* GaIn3Ge4O14 in R-3m: r2SCAN+D3(BJ) (remark: doubtful: the cell and its end members may not have kept one structure) mixing enthalpy with respect to Fd-3m In2Ge2O7 and Fd-3m Ga2Ge2O7 -6.385 meV atom⁻¹